Simulation summary

crystal, space group, system, method, remark, result
amorphous InGaZnO₄, -, "O atom (bonded to 1 Ga and 2 Zn; to 1 In, 1 Ga and 2 Zn without the defect; 3.31 Å from the defect) at interstitial H (charge -1; as a hydroxyl; nearest metals In at 2.5 Å, In at 2.5 Å, In at 2.6 Å, Zn at 2.9 Å and Ga at 3.1 Å)", LAK on r²SCAN geometries, "such values missed their lab check; a learned potential made the glass; metals trap two of the electrons, and in HSE06 such forms are almost never as stable as charge +1; includes a lasting rearrangement of the glass", quadrupole coupling C_Q of ¹⁷O -3.67 MHz
amorphous ZrF₄, -, "reaction Zr(acac)* + 3 F* → Zr vacancy + ZrF3(acac)(g) at a top Zr atom (originally bonded to 6 F), 1.39 nm² cell", RPBE//r²SCAN+rVV10, not checked against measurements; one site of one small amorphous model, desorption energy of the etch product 1.13 eV
TaN, P-6m2, "freestanding 0.44-nm-thick (11-20)-oriented thin film, 3 atomic layers", r2SCAN, "magnetic here, unlike the bulk, perhaps spuriously", relaxed interlayer spacing (layers 1 and 2 from the top) 1.374 Å; relaxed interlayer spacing (layers 2 and 3 from the top) 1.374 Å
"Hf₀.₅Zr₀.₅O₂, tetragonal, S.G. P42/nmc, 18.8% of cation sites occupied by Si", -, "stress-free, one quasi-random Hf13Zr13Si6O64 cell", r2SCAN, "the same calculation in r2SCAN+rVV10 missed its lab check; the tetragonal cell is distorted, and is tetragonal only on average; the cell is held, and may deform if free", mean static permittivity (at fixed strain) 23.8; lowest principal static permittivity (at fixed strain) 18.1; middle principal static permittivity (at fixed strain) 22.3; highest principal static permittivity (at fixed strain) 31.1